{"formula": "initially clean TiO₂-ended tetragonal SrTiO₃(001) slab in which 2.5 O nm⁻² have each been replaced by 2 Br", "case": "removal of one surface atom as SrBr2(g), 1.21 nm² surface cell", "xc": "HSE06//r2SCAN+rVV10", "remark": "not checked against measurements; a rebuilt layer, which a real surface needn't reach; an upper bound", "removal energy at the easiest site found, with any ligands taken from the surface [eV]": 2.86}
{"formula": "initially bare ZrN(100), after adsorbing 1.2 O per nm²", "case": "removal of one surface atom as NO(g), 0.84 nm² cell", "xc": "r2SCAN+rVV10", "remark": "not checked against measurements; a rebuilt layer, which a real surface needn't reach; an upper bound", "removal energy at the easiest site found, with any ligands taken from the surface [eV]": 8.28}
{"formula": "anatase TiO₂(001) following replacement of oxygen by fluorine on the bare surface, 3.1 O/nm² removed and 2 F added per O", "case": "removal of one surface atom as TiF4(g), 1.28 nm² surface cell", "xc": "HSE06//r2SCAN+rVV10", "remark": "not checked against measurements; an upper bound; the starting surface has a lower form", "removal energy at the easiest site found, with any ligands taken from the surface [eV]": 4.29}
{"formula": "F/GaAs(110) with 8.9 F atoms nm⁻² adsorbed on the originally clean surface", "case": "removal of one surface atom as GaF3(g), 1.35 nm² surface cell", "xc": "r2SCAN+rVV10", "remark": "not checked against measurements; a rebuilt layer, which a real surface needn't reach; an upper bound", "removal energy at the easiest site found, with any ligands taken from the surface [eV]": 2.71}
{"formula": "initially bare cubic TaN(100), after replacing 5.2 N per nm² by 2 O each", "case": "removal of one surface atom as TaO2(g), 0.77 nm² cell", "xc": "r2SCAN+rVV10", "remark": "not checked against measurements; a rebuilt layer, which a real surface needn't reach; an upper bound; r2SCAN+rVV10's magnetism here may be an artefact; the slab may be too thin; the starting surface has a lower form", "removal energy at the easiest site found, with any ligands taken from the surface [eV]": 9.86}
{"formula": "Rh(111) slab, initially bare, with H surface coverage of 24.1 atoms per square nanometre", "case": "removal of one surface atom as RhH(g), 0.75 nm² surface cell", "xc": "RPBE//r2SCAN+rVV10", "remark": "not checked against measurements; a rebuilt layer, which a real surface needn't reach; an upper bound; r2SCAN+rVV10's magnetism here may be an artefact", "removal energy at the easiest site found, with any ligands taken from the surface [eV]": 4.16}
{"formula": "Cl/In₀.₅Ga₀.₅As(110) with 2.7 Cl atoms nm⁻² adsorbed on the originally clean surface", "case": "removal of one surface atom as GaCl3(g), 1.46 nm² surface cell", "xc": "r2SCAN+rVV10", "remark": "not checked against measurements; a rebuilt layer, which a real surface needn't reach; an upper bound; the alloy is an ordered stand-in", "removal energy at the easiest site found, with any ligands taken from the surface [eV]": 3.21}
{"formula": "partially F-substituted Ge(100)-(2×1):Cl (one Cl per dimer atom, 6.3 Cl nm⁻² exchanged for F)", "case": "removal of one surface atom as GeF4(g), 1.28 nm² surface cell", "xc": "rev-vdW-DF2//r2SCAN+rVV10", "remark": "not checked against measurements; an upper bound", "removal energy at the easiest site found, with any ligands taken from the surface [eV]": 2.97}
{"formula": "Br-substituted α-Al₂O₃(11̄02) (initially bare, 4.1 O replaced per nm², 2 Br per replaced O)", "case": "removal of one surface atom as AlBr3(g), 1.22 nm² surface cell", "xc": "r2SCAN+rVV10", "remark": "not checked against measurements; a rebuilt layer, which a real surface needn't reach; an upper bound", "removal energy at the easiest site found, with any ligands taken from the surface [eV]": 3.29}
{"formula": "initially clean GaN(101̄0) with 9.1 adsorbed HBr molecules per nm²", "case": "removal of one surface atom as GaBr3(g), 0.99 nm² surface cell", "xc": "HSE06//r2SCAN+rVV10", "remark": "not checked against measurements; a rebuilt layer, which a real surface needn't reach; an upper bound", "removal energy at the easiest site found, with any ligands taken from the surface [eV]": 0.11}
{"formula": "initially clean Cu₂O(111) with 2.4 adsorbed HBr molecules per nm²", "case": "removal of one surface atom as CuBr(g), 1.24 nm² surface cell", "xc": "rev-vdW-DF2//r2SCAN+rVV10", "remark": "not checked against measurements; a rebuilt layer, which a real surface needn't reach; an upper bound; its electronic state is in doubt", "removal energy at the easiest site found, with any ligands taken from the surface [eV]": 2.65}
{"formula": "initially bare Ir(111), after adsorbing 15.7 O per nm²", "case": "removal of one surface atom as IrO3(g), 0.76 nm² cell", "xc": "rev-vdW-DF2//r2SCAN+rVV10", "remark": "not checked against measurements; a rebuilt layer, which a real surface needn't reach; an upper bound", "removal energy at the easiest site found, with any ligands taken from the surface [eV]": 2.37}
{"formula": "reconstructed clean β-Si₃N₄(0001) surface after adsorption of 5.3 H/nm²", "case": "removal of one surface atom as NH3(g), 1.50 nm² surface cell", "xc": "rev-vdW-DF2//r2SCAN+rVV10", "remark": "not checked against measurements; a rebuilt layer, which a real surface needn't reach; an upper bound", "removal energy at the easiest site found, with any ligands taken from the surface [eV]": 4.14}
{"formula": "H-passivated Si₀.₅Ge₀.₅(100)-2×1 (1 H/dimer atom) at an added O coverage of 19.6 atoms nm⁻²", "case": "removal of one surface atom as SiO(g), 1.23 nm² surface cell", "xc": "rev-vdW-DF2//r2SCAN+rVV10", "remark": "not checked against measurements; a rebuilt layer, which a real surface needn't reach; an upper bound; one random arrangement of the alloy", "removal energy at the easiest site found, with any ligands taken from the surface [eV]": 4.86}
{"formula": "hexagonal La₂O₃(0001) dosed from the pristine state to 5.8 adsorbed HBr per nm²", "case": "removal of one surface atom as H2O(g), 1.20 nm² surface cell", "xc": "r2SCAN+rVV10", "remark": "not checked against measurements; a rebuilt layer, which a real surface needn't reach; an upper bound", "removal energy at the easiest site found, with any ligands taken from the surface [eV]": 1.16}
{"formula": "Au(111) slab, initially bare, with F surface coverage of 13.7 atoms per square nanometre", "case": "removal of one surface atom as AuF(g), 0.87 nm² surface cell", "xc": "RPBE//r2SCAN+rVV10", "remark": "not checked against measurements; a rebuilt layer, which a real surface needn't reach; an upper bound", "removal energy at the easiest site found, with any ligands taken from the surface [eV]": 1.67}
{"formula": "amorphous Si₂N₂O with 1.7 NH₂/nm², 3.4 OH/nm² and 3.4 NH/nm², after uptake of 3.4 HCl/nm²", "case": "removal of one surface atom as NH3(g), 1.18 nm² surface cell", "xc": "HSE06//r2SCAN+rVV10", "remark": "not checked against measurements; a rebuilt layer, which a real surface needn't reach; an upper bound; one patch of a glass that a learned potential made; the starting surface has a lower form", "removal energy at the easiest site found, with any ligands taken from the surface [eV]": 1.11}
{"formula": "bare 2×2-reconstructed Si(111) containing adatoms and rest atoms, following bromine adsorption to 5.2 × 10¹⁴ cm⁻²", "case": "removal of one surface atom as SiBr2(g), 1.53 nm² surface cell", "xc": "HSE06//r2SCAN+rVV10", "remark": "not checked against measurements; a rebuilt layer, which a real surface needn't reach; an upper bound", "removal energy at the easiest site found, with any ligands taken from the surface [eV]": 2.84}
{"formula": "Ag(100) slab, initially bare, with O surface coverage of 12.0 atoms per square nanometre", "case": "removal of one surface atom as Ag(g), 1.33 nm² surface cell", "xc": "RPBE//r2SCAN+rVV10", "remark": "not checked against measurements; a rebuilt layer, which a real surface needn't reach; an upper bound", "removal energy at the easiest site found, with any ligands taken from the surface [eV]": 1.62}
{"formula": "Pd(111) slab, initially bare, with F surface coverage of 11.4 atoms per square nanometre", "case": "removal of one surface atom as PdF2(g), 0.79 nm² surface cell", "xc": "rev-vdW-DF2//r2SCAN+rVV10", "remark": "not checked against measurements; a rebuilt layer, which a real surface needn't reach; an upper bound; its electronic state is in doubt; r2SCAN+rVV10's magnetism here may be an artefact", "removal energy at the easiest site found, with any ligands taken from the surface [eV]": 2.91}
{"formula": "rearranged form of α-cristobalite SiO2(101) with NH2, after adsorbing 3.7 HF per nm²", "case": "removal of one surface atom as SiF4(g), 1.63 nm² cell", "xc": "r2SCAN+rVV10", "remark": "not checked against measurements; an upper bound; the surface is metastable, as it has a lower form", "removal energy at the easiest site found, with any ligands taken from the surface [eV]": 9.62}